{"formula": "Al4Sb3As", "sg": "P-43m", "case": "Be on Al's site, an ordered alloy, in the growth that favours it most, with chemical potentials relative to the elements of 0 eV for Be and -0.48 eV for Al", "xc": "r2SCAN+rVV10 with HSE06 band edges", "remark": "not checked against measurements", "formation energy (charge -1, Fermi level at VBM) [eV]": 1.03, "energy of defect formation with the Fermi level at the gap centre [eV]": 0.31}
{"formula": "WO3", "sg": "P21/c", "case": "Bi on W's site, in the growth that favours it most, with chemical potentials relative to the elements of -2.05 eV for Bi and -5.96 eV for W", "xc": "r2SCAN with HSE06 band edges", "remark": "not checked against measurements", "formation energy (charge +3, Fermi level at VBM) [eV]": 1.72, "formation energy (charge +2, Fermi level at VBM) [eV]": 2.88, "formation energy (charge +1, Fermi level at VBM) [eV]": 3.68, "formation energy (charge -1, Fermi level at VBM) [eV]": 5.61, "formation energy (charge -2, Fermi level at VBM) [eV]": 8.04, "formation energy (charge -3, Fermi level at VBM) [eV]": 10.17}
{"formula": "tetragonal ordered Ga₀.₅Al₀.₅Sb", "sg": "P-4m2", "case": "Gd substitutional on Ga, ordered phase of the alloy, optimal growth conditions for incorporation, chemical potentials of -2.44 eV (Gd) and -0.03 eV (Ga) relative to their elemental references", "xc": "r2SCAN+rVV10 with HSE06 band edges", "remark": "the defect may not keep this charge in a larger cell; the guest's 4f shell is frozen; not checked against measurements", "formation energy (charge +1, Fermi level at VBM) [eV]": 2.61}
{"formula": "monoclinic ordered Sc₀.₁₂₅Al₀.₈₇₅N", "sg": "Cm", "case": "Ca substitutional on Al, ordered alloy, 2a site coordinated by 4 N at an average distance of 1.91 Å, under the growth conditions most favorable for this defect, Δμ_Ca = -1.15 eV and Δμ_Al = -2.23 eV relative to the elemental phases", "xc": "r2SCAN with HSE06 band edges", "remark": "the host itself is unstable; the chemical potentials are unsure; not converged with the cell's size; not checked against measurements", "formation energy (charge -1, Fermi level at VBM) [eV]": 4.00, "energy of defect formation with the Fermi level at the gap centre [eV]": 1.33}
{"formula": "cubic ordered Mg₀.₂₅Zn₀.₇₅Se", "sg": "P-43m", "case": "Cu substitutional on Zn, ordered phase of the alloy, optimal growth conditions for incorporation, chemical potentials of -0.15 eV (Cu) and -1.44 eV (Zn) relative to their elemental references", "xc": "r2SCAN with HSE06 band edges", "remark": "not checked against measurements", "formation energy (charge +1, Fermi level at VBM) [eV]": 0.36, "formation energy (charge 0, Fermi level at VBM) [eV]": 0.67, "formation energy (charge -1, Fermi level at VBM) [eV]": 1.66, "energy of defect formation with the Fermi level at the gap centre [eV]": 0.34}
{"formula": "InAlP2", "sg": "P-4m2", "case": "Rh on Al's site, in the growth that favours it most, with chemical potentials relative to the elements of -1.3 eV for Rh and -1.03 eV for Al", "xc": "r2SCAN with HSE06 band edges", "remark": "not checked against measurements", "formation energy (charge +2, Fermi level at VBM) [eV]": 1.68, "formation energy (charge -1, Fermi level at VBM) [eV]": 3.64, "formation energy (charge -2, Fermi level at VBM) [eV]": 5.59, "formation energy (charge -3, Fermi level at VBM) [eV]": 8.30}
{"formula": "2H-molybdenum ditelluride", "case": "interstitial Li, at the chemical-potential limit giving the lowest formation energy, Δμ(Li) = -1.59 eV (elemental reference)", "xc": "r2SCAN+rVV10 with HSE06 band edges + a hydrogenic model with r2SCAN's band mass", "remark": "a lower state may be missing; not checked against measurements", "formation energy (charge 0, Fermi level at VBM) [eV]": 1.46}
{"formula": "Ga7AlAs8", "sg": "F-43m", "case": "Ca on Al's site, an ordered alloy, in the growth that favours it most, with chemical potentials relative to the elements of -2.56 eV for Ca and -1.21 eV for Al", "xc": "r2SCAN with HSE06 band edges", "remark": "not checked against measurements", "formation energy (charge +1, Fermi level at VBM) [eV]": 2.69, "formation energy (charge 0, Fermi level at VBM) [eV]": 2.66, "formation energy (charge -1, Fermi level at VBM) [eV]": 2.83, "energy of defect formation with the Fermi level at the gap centre [eV]": 2.09}
{"formula": "cubic ordered ZnSe₀.₂₅S₀.₇₅", "sg": "P-43m", "case": "interstitial Li, ordered alloy, at the chemical-potential limit that minimizes the defect formation energy, μ_Li = -1.29 eV referenced to the element", "xc": "r2SCAN with HSE06 band edges + a hydrogenic model with r2SCAN's band mass", "remark": "a lower state may be missing; not checked against measurements", "formation energy (charge 0, Fermi level at VBM) [eV]": 1.92}
{"formula": "stibnite antimony trisulfide", "sg": "Pnma", "case": "W substitutional on Sb, Wyckoff 4c, CN = 5 (S), d_avg = 2.70 Å, growth conditions minimizing the formation energy, with μ_W − μ_W(element) = -1.68 eV and μ_Sb − μ_Sb(element) = 0 eV", "xc": "r2SCAN+rVV10 with HSE06 band edges", "remark": "the defect may not keep this charge in a larger cell; not checked against measurements", "formation energy (charge -3, Fermi level at VBM) [eV]": 7.37}
{"formula": "ordered Hf₀.₅Zr₀.₅O₂", "sg": "P2₁", "case": "Ba substitutional on Hf, ordered phase of the alloy, optimal growth conditions for incorporation, chemical potentials of -5.74 eV (Ba) and -9.21 eV (Hf) relative to their elemental references", "xc": "r2SCAN with HSE06 band edges + a polaron self-interaction correction", "remark": "not converged with the cell's size; not checked against measurements", "formation energy (charge -1, Fermi level at VBM) [eV]": 6.66}
{"formula": "galena (lead sulfide)", "case": "interstitial Cl, at the chemical-potential limit giving the lowest formation energy, Δμ(Cl) = -1.52 eV (elemental reference)", "xc": "r2SCAN+rVV10 with HSE06 band edges", "remark": "a lower state may be missing; not checked against measurements", "formation energy (charge -1, Fermi level at VBM) [eV]": 2.74}
{"formula": "cubic ordered In₀.₇₅Al₀.₂₅As", "sg": "P-43m", "case": "K substitutional on Al, ordered phase of the alloy, optimal growth conditions for incorporation, chemical potentials of -1.23 eV (K) and -1.1 eV (Al) relative to their elemental references", "xc": "r2SCAN+rVV10 with HSE06 band edges", "remark": "not converged with the cell's size; not checked against measurements", "formation energy (charge +2, Fermi level at VBM) [eV]": 3.35, "formation energy (charge +1, Fermi level at VBM) [eV]": 2.97, "formation energy (charge 0, Fermi level at VBM) [eV]": 3.08, "formation energy (charge -2, Fermi level at VBM) [eV]": 4.20}
{"formula": "BN", "sg": "F-43m", "case": "Nb on B's site, in the growth that favours it most, with chemical potentials relative to the elements of -0.86 eV for Nb and -0.84 eV for B", "xc": "r2SCAN with HSE06 band edges", "remark": "not converged with the cell's size; not checked against measurements", "formation energy (charge +1, Fermi level at VBM) [eV]": 7.22, "formation energy (charge 0, Fermi level at VBM) [eV]": 10.75, "formation energy (charge -1, Fermi level at VBM) [eV]": 17.01, "energy of defect formation with the Fermi level at the gap centre [eV]": 10.12}
{"formula": "orthorhombic tantalum(V) nitride", "sg": "Cmcm", "case": "Gd substitutional on Ta, at the 4c site, 6-fold coordinated by nitrogen (mean distance 2.08 Å), gadolinium and tantalum chemical potentials of -3.28 and -1.68 eV with the elements taken as zero", "xc": "r2SCAN with HSE06 band edges", "remark": "a lower state may be missing; the guest's 4f shell is frozen; not checked against measurements", "formation energy (charge -2, Fermi level at VBM) [eV]": 5.48, "energy of defect formation with the Fermi level at the gap centre [eV]": 3.21}
{"formula": "orthorhombic silicon carbodiimide nitride", "sg": "Aea2", "case": "Ru substitutional on Si, growth conditions Δμ_Ru = 0 eV and Δμ_Si = -2.98 eV, measured from the elemental solids or gases", "xc": "r2SCAN with HSE06 band edges", "remark": "the host itself is unstable; the chemical potentials are unsure; the defect may not keep this charge in a larger cell; an unsure finite-size correction; not checked against measurements", "formation energy (charge +3, Fermi level at VBM) [eV]": 2.13}